Calculated properties

crystal & symmetry & method & calculated band-gap energy [eV] \\
\hline
Ba$_{2}$ZrO$_{3}$(TeO$_{3}$) & R3, no. 146 & DFT-HSE06 & 3.6 \\